formula; case; functional; remark; result
interstitial fluorine in amorphous gallium zinc oxide (Ga:Zn = 1:5); mean over sites; HSE06 (relaxed in HSE06) + transition-state theory with r2SCAN prefactors; "a learned potential made the glass; not checked against measurements; a lower hop is often missed; one hop doesn't show how mobile it is"; "log10 of the lowest-barrier F jump rate, s⁻¹, charge state -1, T = 100 °C 1.7; log10 of the lowest-barrier F jump rate, s⁻¹, charge state -1, T = 250 °C 4.8; log10 of the lowest-barrier F jump rate, s⁻¹, charge state -1, T = 400 °C 6.5"
interstitial hydrogen in amorphous indium yttrium oxide (In:Y = 5:1); mean over sites; HSE06 + transition-state theory with r2SCAN prefactors; "a learned potential made the glass; not checked against measurements"; "log10(k/s⁻¹) for the lowest-barrier proton transfer between O atoms at 100 °C, q = +1 4.8; log10(k/s⁻¹) for the lowest-barrier proton transfer between O atoms at 250 °C, q = +1 7.2"
interstitial O in a non-crystalline In-Ga-Zn mixed oxide (In:Ga:Zn = 1:1:2 by moles of metal); mean over sites; DD-PBE0 + transition-state theory with r2SCAN prefactors; "a learned potential made the glass; not checked against measurements; it may sooner change its charge at most sites; a lower hop is often missed"; "log10 of the per-second rate at which the O–O bond moves to another pair of O by its lowest-barrier path, charge state 0, at 100 °C -7.1; log10 of the per-second rate at which the O–O bond moves to another pair of O by its lowest-barrier path, charge state 0, at 250 °C -1.3; log10 of the per-second rate at which the O–O bond moves to another pair of O by its lowest-barrier path, charge state 0, at 400 °C 1.9"
F on O's site in amorphous InGaZnO4 of low density (5.24 g/cm³); mean over sites; HISS + transition-state theory with r2SCAN prefactors; "a learned potential made the glass; not checked against measurements; a lower hop is often missed; one hop doesn't show how mobile it is"; "log10 of the lowest-barrier F jump rate, s⁻¹, charge state +1, T = 100 °C -5.7; log10 of the lowest-barrier F jump rate, s⁻¹, charge state +1, T = 250 °C -0.3; log10 of the lowest-barrier F jump rate, s⁻¹, charge state +1, T = 400 °C 2.8"
interstitial Cl in amorphous In-Ga-Zn oxide (In:Ga:Zn = 4:2:3); mean over sites; HSE06 + transition-state theory with r2SCAN prefactors; "a learned potential made the glass; not checked against measurements; a lower hop is often missed; one hop doesn't show how mobile it is"; "log10 of the lowest-barrier Cl jump rate, s⁻¹, charge state -1, T = 100 °C -2.9; log10 of the lowest-barrier Cl jump rate, s⁻¹, charge state -1, T = 250 °C 1.6; log10 of the lowest-barrier Cl jump rate, s⁻¹, charge state -1, T = 400 °C 4.0"
an interstitial O2 molecule in amorphous Ga-Zn oxide (Ga:Zn = 1:1); mean over sites beside voids; HSE06 (relaxed in HSE06) + transition-state theory with r2SCAN prefactors; "a learned potential made the glass; not checked against measurements; it may sooner change its charge at most sites; a lower hop is often missed; one hop doesn't show how mobile it is"; "log10 rate of the lowest-barrier O2 diffusion hop, in s⁻¹, charge state 0, T = 100 °C -5.1; log10 rate of the lowest-barrier O2 diffusion hop, in s⁻¹, charge state 0, T = 250 °C -0.2; log10 rate of the lowest-barrier O2 diffusion hop, in s⁻¹, charge state 0, T = 400 °C 2.6"
interstitial H in amorphous In-Al oxide (In:Al = 2:1); mean over sites; DD-PBE0 + transition-state theory with r2SCAN prefactors; "a learned potential made the glass; not checked against measurements; in r2SCAN it would probably ionise first at some sites"; "order of magnitude (log10) of the per-second rate of the lowest-barrier H hop among the metals at 100 °C, charge state -1 1.8; order of magnitude (log10) of the per-second rate of the lowest-barrier H hop among the metals at 250 °C, charge state -1 5.1; order of magnitude (log10) of the per-second rate of the lowest-barrier H hop among the metals at 400 °C, charge state -1 6.8"
interstitial Cl in a non-crystalline In-Ga-Zn mixed oxide (In:Ga:Zn = 3:2:1 by moles of metal); mean over sites; HSE06 + transition-state theory with r2SCAN prefactors; "a learned potential made the glass; not checked against measurements; a lower hop is often missed; one hop doesn't show how mobile it is"; "log10 of the lowest-barrier Cl jump rate, s⁻¹, charge state -1, T = 100 °C -5.0; log10 of the lowest-barrier Cl jump rate, s⁻¹, charge state -1, T = 250 °C 0.1; log10 of the lowest-barrier Cl jump rate, s⁻¹, charge state -1, T = 400 °C 2.9"